DFT results

compound & symmetry & theory & result \\
\hline
SrO3 & Aea2 & r²SCAN & root-mean-square displacement of Sr along one axis at 298 K 0.112 Å; root-mean-square displacement of O along one axis at 298 K 0.128 Å \\
monoclinic 6H-perovskite Ir2CaBa3O9 & - & r²SCAN & root-mean-square displacement of Ba along one axis at 298 K 0.100 Å; root-mean-square displacement of Ca along one axis at 298 K 0.072 Å; root-mean-square displacement of Ir along one axis at 298 K 0.065 Å; root-mean-square displacement of O along one axis at 298 K 0.106 Å \\
SnCuLa3Se7 & P6_3 & r²SCAN+rVV10 & root-mean-square displacement of La along one axis at 298 K 0.096 Å; root-mean-square displacement of Cu along one axis at 298 K 0.132 Å; root-mean-square displacement of Sn along one axis at 298 K 0.099 Å; root-mean-square displacement of Se along one axis at 298 K 0.099 Å \\
Al4Pt13Y6 & Im-3m & r²SCAN & root-mean-square displacement of Y along one axis at 298 K 0.078 Å; root-mean-square displacement of Pt along one axis at 298 K 0.074 Å; root-mean-square displacement of Al along one axis at 298 K 0.081 Å \\